r2SCAN+rVV10 run on Cs2Pb2O3 (201) in I2_13, cubic finished: surface energy = 0.5 J/m2
PBEsol+DMFT at 600 K with U = 14 eV run on CaCuO2 in P4/mmm, tetragonal, u: 14.0, double counting: following, bands: pbesol, kelvin: 600 finished: magnetic ions' share of the states at the poorer edge of the gap by DMFT, taken as 0 if there is no gap or a wide band sets it = 0.00 %
AFQMC on cohesion (with the RPA's size correction) run on Li2MgCl4 in Imma, orthorhombic finished: cohesive energy by AFQMC = 3.66 eV per atom, share of the cohesive energy that comes from correlation = 25.2 %
DFT (r2SCAN) run on V2O3 in Ia-3, (110) surface finished: surface energy = 1.3 J/m2
DFT (r2SCAN) run on La2InO2 in I4/mmm, tetragonal finished: bulk modulus = 56 GPa
DFT (r2SCAN) run on Ni2Ta8O15 in C2/c, monoclinic finished: net moment = 0.0 μB/atom
DFT (r2SCAN) run on Sr2ZnMoO6 in I4/m finished: density = 5.79 g/cm³, energy above competing phases = 3 meV/atom, cohesive energy = 5.37 eV/atom
hybrid DFT (HSE06) run on C20H19O4NS in P1, triclinic finished: calculated band gap = 3.4 eV
DFT (r2SCAN) run on Y3Cu2 in Cmmm, orthorhombic finished: shear modulus = 21 GPa, Young's modulus = 56 GPa
DFT (r2SCAN) run on V4GaC2 in Cmcm, orthorhombic (remark: the magnetic order is undecided) finished: largest atomic moment = 0.28 μB, magnetisation = 0.00 T, size of the spin polarisation at Fermi level = 0.00 %, lead of parallel spins over the best other order = -2 meV per magnetic atom
DFT (r2SCAN) run on Ta2FeB2 in P4/mbm, tetragonal finished: volume = 11 Å³/atom
DFT (r2SCAN) run on Zr2GaN in P6_3/mmc, hexagonal finished: shear modulus = 99 GPa, Young's modulus = 244 GPa